Calculated properties

* Si(111), with one OH on each top Si atom, Cl atom (in ClMoO2; bonded to Mo) of the adsorbed product of the step O-H* + MoO2Cl2 → O-MoO2Cl* + HCl, coverage 0.87 per nm²: PBEsol ΔSCF on r2SCAN+rVV10 geometries (remark: not checked against measurements; an idealized termination; the product may have lower forms; less sure, as electrons probably drifted into a level that the hole pulls down) Cl 2p3/2 core-level shift with respect to Mo-bound Cl in gaseous MoO<sub>2</sub>Cl<sub>2</sub> -2.49 eV
* surface reaction Ta(NH<sub>2</sub>)Cl<sub>4</sub>(a) → Ta(NH<sub>2</sub>)Cl<sub>3</sub>(a) + Cl(a) on the N termination of ε-TaN(10-11): harmonic transition-state theory on r2SCAN+rVV10//rev-vdW-DF2 (remark: the same calculation in rev-vdW-DF2 missed its lab check on barriers) log10 of the backward rate constant in site⁻¹ s⁻¹ at 300 °C and unit coverages -0.9
* an adlayer of CH2CHCH2 on Al/Ni-terminated NiAl(110), 0.94 nm² cell: r2SCAN+rVV10//rev-vdW-DF2 (remark: not checked against measurements) average formation energy per adsorbate at a coverage of 1.1 nm⁻², relative to gas-phase CH<sub>4</sub> and H<sub>2</sub> 3.13 eV, average formation energy per adsorbate at a coverage of 2.1 nm⁻², relative to gas-phase CH<sub>4</sub> and H<sub>2</sub> 3.19 eV, average formation energy per adsorbate at a coverage of 3.2 nm⁻², relative to gas-phase CH<sub>4</sub> and H<sub>2</sub> 3.23 eV, average formation energy per adsorbate at a coverage of 4.3 nm⁻², relative to gas-phase CH<sub>4</sub> and H<sub>2</sub> 3.25 eV, average formation energy per adsorbate at a coverage of 5.3 nm⁻², relative to gas-phase CH<sub>4</sub> and H<sub>2</sub> 3.56 eV, average formation energy per adsorbate at a coverage of 8.5 nm⁻², relative to gas-phase CH<sub>4</sub> and H<sub>2</sub> 4.12 eV
* polar orthorhombic (Pca21) Hf<sub>0.5</sub>Zr<sub>0.5</sub>O<sub>2</sub> with Ti on 6.25% of the cation sites, one Hf<sub>15</sub>Zr<sub>15</sub>Ti<sub>2</sub>O<sub>64</sub> quasi-random supercell as a single-domain (111) film, equibiaxial strain of -1%, Voigt axes set with 1 on the long axis and 3 on the polarization vector counted from the fluorite structure: r2SCAN (remark: not checked against measurements) d33,f (clamped film, out-of-plane) -2.66 pm/V
* gas-phase reaction SiCl3(CH2CH2CH3) + Si(NH2)3 → SiCl2(CH2CH2CH3) + SiCl(NH2)3, second reactant: a molecular model of a K centre, which is a threefold Si with an unpaired electron; surface modeled: silicon nitride: ωB97M-V//ωB97X-D3(BJ) Eckart transmission coefficient for the highest-energy transition state at 100 °C 1, Eckart transmission coefficient for the highest-energy transition state at 200 °C 1, Eckart transmission coefficient for the highest-energy transition state at 300 °C 1, Eckart transmission coefficient for the highest-energy transition state at 400 °C 1
* AlHI<sub>2</sub>⁻(g) → AlI<sub>2</sub>⁻(g) + H(g): ωB97M-V//ωB97X-D3(BJ) (remark: not checked against measurements) ΔE<sub>diss</sub>(0 K) 1.93 eV
* C (Fd-3m), Frank partial of interstitial type, Burgers vector 1/3⟨111⟩, line along ⟨110⟩, fault plane (111), core structure: 5/7 ring, with every atom fourfold, dipole array with cores 13 Å apart: HSE06 on r2SCAN geometries (remark: not checked against measurements) E<sub>core</sub> + E<sub>el</sub> + E<sub>SF</sub> per unit length of dislocation 3.919 eV/Å
* SiClF<sub>3</sub>(a) → SiClF<sub>2</sub>(a) + F(a) on the Si-terminated (111) face of NiSi<sub>2</sub>: optB88-vdW//rev-vdW-DF2 (remark: not checked against measurements) reaction energy for separately adsorbed reactants and products -0.65 eV
* a-HfO<sub>2</sub> with a surface OH coverage of 6.7 per nm², reaction [C6H5N]H* + Hf(NEtMe)4 → [C6H5N]Hf(NEtMe)3* + HNEtMe (Hf(NEtMe)4 = tetrakis(ethylmethylamido)hafnium) at a full inhibitor layer of aniline (bound by aniline + OH* → C6H6N* + H2O; 4.2 per nm²), A = 1.19 nm² per cell: ωB97M-V//r2SCAN+rVV10 (remark: not checked against measurements; a higher saddle may lie on the way; an unconfirmed saddle; crowded by its periodic images; one patch of a glass that a learned potential made) activation energy E<sub>a</sub> referenced to the adsorbed state 2.30 eV
* TS geometry for migration of atomic carbon into Ta(110), C coverage 1.6 atoms/nm², between the most stable subsurface sites at depths of up to 2.15 Å and 2.15–4.3 Å: rev-vdW-DF2 C z-coordinate relative to the top atoms of the clean slab (positive towards vacuum) -2.81 Å, d<sub>min</sub>(C–Ta) 2.06 Å, q<sub>Bader</sub>(C) -1.60 e
* wet-etch step in which HF in water breaks the Ge-Si bond of the SiGe cluster model Ge(SiH<sub>3</sub>)<sub>2</sub>F-SiH<sub>3</sub>, 1 M etchant, 3 more waters treated explicitly, associative channel: LC-ωPBE-D3(BJ)/SMD//B3LYP-D4 (remark: this method missed its lab check; in ωB97M-V/SMD it lies below a neighboring minimum, so is no barrier from that side) G(TS1) − G(separated reactants) for Ge–F bond formation with H transfer at 25 °C 33.3 kJ mol⁻¹
* amorphous TiO2 with 4.1 OH per nm², reaction O-H* + Hf(NMe2)4 → O-Hf(NMe2)3* + HNMe2 (Hf(NMe2)4 = tetrakis(dimethylamido)hafnium) at a full inhibitor layer of 3-hexyne (bound by hexyne + H* → C6H11*; 2.7 per nm²), less one molecule per cell,, 1.46 nm² cell, gas at 10 Pa: transition-state theory on r2SCAN+rVV10 (remark: not checked against measurements; from a constrained structure, not a true saddle; one patch of a glass that a learned potential made; the top may be a constrained point on the way into the layer; with estimated vibrations) Arrhenius activation energy E<sub>a</sub> with the adsorbed state as initial state, T = 250 °C 0.36 eV, log10 of the attempt frequency for reaction from the adsorbed state in s⁻¹ at 250 °C 12.1, common logarithm of the forward reaction rate coefficient (per second, from the adsorbed state) at 250 °C 8.6, log10 of the back-reaction rate constant in s⁻¹ at 250 °C -2.3, decadic logarithm of the reaction probability per incident molecule at 250 °C -3.1
* a-AlF<sub>3</sub>, reaction Al(HCOO)2* + F* + HCOOH(g) → Al(HCOO)3* + HF(g) at a top Al atom (originally bonded to 5 F), surface area of 1.39 nm² per cell: HSE06-D3(BJ)//r2SCAN+rVV10 (remark: not checked against measurements; a state may be metastable; one site of one small amorphous model) reaction energy of the ligand's uptake -0.11 eV
* the reaction Rh(cod)* → Rh* + cod* on Rh(211), cod: 1,5-cyclooctadiene: rev-vdW-DF2 (remark: this method missed its lab check; DFT didn't follow the whole path) activation barrier relative to the adsorbed reactant 1.40 eV
* monoclinic Ga<sub>2</sub>O<sub>3</sub>, C<sub>i</sub> center, net spin moment: 1 μB for charge +1, 0 μB for charge 0, metastable defect configuration for charge +1: HSE06 (remark: one charge is never the lowest (negative U)) (0/+) thermodynamic transition level above the valence band edge 2.84 eV, (0/+) thermodynamic transition level below the conduction band edge 1.36 eV
* cubic In<sub>2</sub>O<sub>3</sub>, N<sub>O</sub>-V<sub>In</sub> associate, charge +4, C1 symmetry, atom: the defect's N, with 3 O as neighbours: r2SCAN (remark: further local modes may be missing) on-site force constant along the stiffest axis (all other atoms fixed) 83.5 eV/Å², self-force constant along the middle principal axis with the rest of the lattice frozen 63.1 eV/Å², smallest eigenvalue of the on-site force-constant matrix with all other atoms held fixed 23.3 eV/Å²